First-principles data

We ran r2SCAN+U with spin-orbit coupling on YMoO3 in Pnma and found that its canting-induced net magnetic moment per magnetic atom is 0.105 μB and its magnetic canting angle θ is 2.13 deg.
When Cd3BeO4 in I-42m is calculated with HSE, the computed E_gap is 1.74 eV.
When GeSiTe3 in P-31m is calculated with r²SCAN, the computed E_gap is 0.00 eV.
We ran r²SCAN on Sc2AgSi2 in P4/mbm and found that its E_form is -0.66 eV/atom.
When Ti2NbAl in Cmcm is calculated with r²SCAN, the relative width of the superconducting gap distribution on the Fermi surface in r2SCAN, with any spin-orbit coupling correction is 67 %, the clean-limit λL (r2SCAN, SOC-corrected where applicable) is 85 nm, the ξ0 (clean limit, r2SCAN + any SOC correction) is 246 nm, the electron–phonon coupling constant times mean square phonon energy (r2SCAN, including any spin–orbit correction) is 247 meV² and the logarithmic average phonon frequency ω_log in r2SCAN, including any spin-orbit correction is 20.1 meV.
We ran r²SCAN on AuZnGa in F-43m and found that its volume is 18.4 Å³ per atom.
We ran r²SCAN on the (100) surface of K3EuV2O8 in P21/m and found that its VBM depth below vacuum is 4.79 eV.
We ran r²SCAN on the (001) surface of NiMnFeO4 in Imma and found that its surface energy γ is 1.43 J/m2.
We ran r2SCAN disordered spins on ScMn6Ge6 in P6/mmm (transition: Néel) and found that its Néel temperature in the mean-field approximation from disordered local moments is 1166 K.
When Ac3Mg2Zn9 in Immm is calculated with r2SCAN+rVV10, with independent particles, the imaginary refractive index k of the film at 365 nm is 3.20 and the film n at 365 nm is 1.75.
When Ta3Nb7 in C2/m is calculated with r²SCAN, the hyperbolic window width ΔE is 0.00 eV, the C* is 4, the lightness L* is 75.3, the CIELAB a* is 2, the b* color value (+ yellow, − blue) is -4 and the lowest principal plasma energy is 7.51 eV.
We ran HSE on MgHgSi2P4 in I-4 and found that its volume is 20.9 Å³ per atom.
We ran r²SCAN on the (10-11) surface plane of La2Al7 in P-3m1 and found that its surface energy γ is 1.03 J/m2.
When Nb3Mo3SnSi in R3 is calculated with r²SCAN, the density ρ is 8.97 g/cm³, the formation energy ΔEcp relative to the most competing phases is 41 meV atom⁻¹, the crystal binding energy relative to isolated atoms is 5.79 eV/atom and the density of states at the Fermi level is 0.38 per eV per atom.
We ran r²SCAN on Ti2WSi2 in P4/mbm and found that its density ρ is 7.60 g/cm³, its formation energy ΔEcp relative to the most competing phases is -38 meV atom⁻¹, its crystal binding energy relative to isolated atoms is 6.03 eV/atom and its density of states at the Fermi level is 0.31 per eV per atom.
We ran r²SCAN on Na6GaNb3Si6O24 in P1 and found that its computed Eg^dir is 3.57 eV.
We ran HSE06+D3 on Ge2Te3 in R-3 and found that its computed E_gap is 1.13 eV.
We ran strained cells' levels (r2SCAN, without spin-orbit coupling) on MgHgSeS in P3m1 (temperature: 900, bands: hse06, carriers: electrons, doping: 19) and found that its deformation potential Ξ of the conduction band is 3.4 eV.
When rock-salt YP in Fm-3m is calculated with r2SCAN+rVV10, from the Fermi surface, the mean plasma frequency is 1.81 eV.
When CaTi(BO3)2 in R-3 is calculated with r²SCAN, the rigidity modulus is 66 GPa and the modulus of elasticity is 169 GPa.
When chalcopyrite LiInSe2 in I-42d is calculated with r²SCAN, the volume is 26.3 Å³ per atom.
When TlScCr2O8 in C2/m is calculated with r2SCAN+U, the density ρ is 4.00 g/cm³ and the formation energy ΔEcp relative to the most competing phases is -36 meV atom⁻¹.
We ran r²SCAN on ScHf5Si4 in P4/m and found that its density ρ is 9.64 g/cm³, its formation energy ΔEcp relative to the most competing phases is 26 meV atom⁻¹, its crystal binding energy relative to isolated atoms is 6.26 eV/atom and its density of states at the Fermi level is 0.62 per eV per atom.
When TlBaAg2Te4 in I4mm is calculated with r2SCAN+rVV10, the density ρ is 7.30 g/cm³, the formation energy ΔEcp relative to the most competing phases is -2 meV atom⁻¹, the crystal binding energy relative to isolated atoms is 3.28 eV/atom and the density of states at the Fermi level is 0.19 per eV per atom.